Calculated properties

r2SCAN meta-GGA gives Ta_Hf (14-fold site) in Hf₆BGe₂ [P31m, No. 157] (1 out of 18) a substitution energy of 0.0 eV. DFT (PBEsol) gives Nb_Sc in Sc₂PdCu₂ intermetallic [P4/mbm, No. 127] (1 out of 12) a substitution energy of 1.2 eV. SevenNet-0 (machine-learned potential) gives Si_P in KAu₂PSe₄ [I222, No. 23] (1 out of 4) (remark: doubtful: it relaxed to a cell whose proportions differ from the given one's by over 8%) a substitution energy of -1.1 eV. optB86b-vdW predicts that Cd substituting for In in HInO2 [P213] (1 in 8) (remark: doubtful: it includes the strain energy of another functional's geometry) has a substitution energy of 2.9 eV. DFT (PBEsol) gives Pb_Li in lithium cadmium gallium selenide LiCd₂GaSe₄ [I4̄, No. 82] (1 out of 4) a substitution energy of 3.0 eV. DFT (PBEsol) gives K substituting for Ba in BaW2O6 [C2/m] (1 in 4) a substitution energy of 3.0 eV. PET-OMat-S (machine-learned potential) predicts that Pd_Pt in MgScPtCu intermetallic [F4̄3m, No. 216] (1 out of 8) has a substitution energy of 0.7 eV. SevenNet-0 (machine-learned potential) gives Nb substituting for Mo (site 3 of 5) in TaWMo14 [P4/mmm] (1 in 28) a substitution energy of -0.6 eV. r2SCAN meta-GGA gives Ti_V in VPO₄F [C2/c, No. 15] (1 out of 4) (remark: doubtful: it includes the strain energy of another functional's geometry) a substitution energy of -2.5 eV. DFT (PBEsol) gives Cd_Bi in A15 Nb₃Bi (1 out of 8) a substitution energy of 1.2 eV. vdW-DF-cx gives Cd_Sc in orthorhombic LaScO₃ (1 out of 8) (remark: doubtful: it includes the strain energy of another functional's geometry) a substitution energy of 8.5 eV. GAM gives Bi substituting for Ca in CaWO4 [I41/a] (1 in 8) (remark: doubtful: it includes the strain energy of another functional's geometry) a substitution energy of 6.0 eV. DFT (PBEsol) gives Br substituting for Te in Zr6AlTe2 [P31m] (1 in 6) a substitution energy of 1.5 eV. DFT-LDA gives Sn_Rh in PuRh₃ intermetallic [Pm3̄m, No. 221] (1 out of 24) (remark: doubtful: the cells may be in different spin or electronic states, so their differences needn't come from the stated change) a substitution energy of -7.1 eV. r²SCAN+rVV10 gives Ni substituting for Zn in Hf3ZnO [Cmcm] (1 in 6) a substitution energy of -0.4 eV. PET-OMat-S (machine-learned potential) gives Sc substituting for Co in L10 CoPt [P4/mmm] (1 in 16) a substitution energy of -2.4 eV.